Computed values

## In4AlP2As3 (Cm), (010) facet, 8.4 Å film
LDA results
ionization potential: 5.27 eV

## RbHS (R3m), (11-20) facet, 12.9 Å film
r²SCAN+D3(BJ) results
ionization potential: 4.82 eV

## NaNpCO5 (Pmn21), (100) surface, 9.7 Å film
HISS results
ionization potential: 4.01 eV

## NaIBr2 (P63/mmc), (11-20) surface, 11.5 Å film
r2SCAN results
ionization potential: 6.09 eV

## InGa2P3 (C2/m), (100) facet, 11.9 Å film
r²SCAN+D3(BJ) results
ionization potential: 4.82 eV

## HgGa4P4Se (R3m), (11-20) facet, 7.8 Å film
PBEsol results
ionization potential: 5.42 eV

## YAgS2 (P2/m), (100) surface, 19.4 Å film
PBEsol results
ionization potential: 5.11 eV

## Sc2Te3 (R-3), (11-20) facet, 7.0 Å film
PBEsol results
ionization potential: 5.48 eV

## Sb4STe5 (C2/m), 2D form, 2 layers
LDA results
ionization potential: 5.00 eV

## CaPb2O2Cl2, 2D form
HSE06 results
ionization potential: 6.83 eV

## GaNbO4 (Pnc2), (010) surface, 4.7 Å film
r2SCAN results
ionization potential: 9.00 eV

## NaAg2AsO4 (I-42m), (100) surface, 9.9 Å film
r²SCAN+D3(BJ)-ATM results
ionization potential: 5.64 eV

## SbPS4 (C2221), (110) surface, 10.9 Å film
r2SCAN results
remark: doubtful: the cells may differ in a second way, such as a distortion that only some of them made, so their differences needn't come from the stated change
ionization potential: 6.36 eV

## Cd3S2Se (P63mc), (10-10) surface, 10.9 Å film
HSE06 results
ionization potential: 6.29 eV

## Hf2TiS4Se2, neutral Se-on-S antisite (next to 2 Hf and 1 Ti) in a sheet, 27-atom cell
optPBE-vdW results
ionization potential: 5.93 eV

## Sr3AsBi (Pmmn), (100) surface, 9.6 Å film
PBEsol results
ionization potential: 3.93 eV